Computed values

MS2 predicts that Ta4V6GeSi (P-3m1) has a DOS within ~0.4 eV of E_F of 1.052 states/eV per atom.

PBEsol predicts that AuCd2GaS4 (I-42m) has a volume per atom of 22.8 Å^3/atom.